DFT results

HfZrCl₆ [P312] (under 1.5 GPa pressure) was studied in PBE+D3(BJ), where its ΔV/V equals -5.397 %.